Computed values

Task: estimate the GGA-PBEsol result for trigonal Al2GaP2Sb (space group No. 156) (+1% uniaxial strain parallel to [0001]).
Answer: lowest optical phonon at the zone centre (negative if imaginary) 57.72 cm⁻¹

Task: estimate the PET-OMat-S+D3(BJ) (machine-learned potential) result for tetragonal N2ScY (space group No. 115).
Answer: lowest optical phonon at the zone centre (negative if imaginary) 198.3 cm⁻¹, mean lattice thermal conductivity at 300 K 44.38 W/(m K), lattice thermal conductivity across the c axis at 300 K 49.61 W/(m K), lattice thermal conductivity along the c axis at 300 K 33.90 W/(m K) and mean lattice thermal conductivity at 300 K with a single isotope of each element 44.39 W/(m K)

Task: estimate the PET-OMat-S (machine-learned potential) result for trigonal ordered PbS0.5Se0.5 (space group No. 156).
Answer: lowest optical phonon at the zone centre (negative if imaginary) 36.77 cm⁻¹

Q: What does GGA-PBEsol give for cubic AsLiMg (space group No. 216)?
A: The lowest optical phonon at the zone centre (negative if imaginary) is 247.9 cm⁻¹, the mean lattice thermal conductivity at 300 K is 10.02 W/(m K) and the mean lattice thermal conductivity at 300 K with a single isotope of each element is 10.19 W/(m K).